Computed values

H adsorbed on the Ni/Si-terminated NiSi(111) surface with 7.8 preadsorbed Si atoms per nm² (lateral cell area: 1.16 nm²) was studied in rev-vdW-DF2 (remark: the surface itself rearranges), where its shortest interfacial H–Si bond, adsorbate H to surface Si equals 1.51 Å.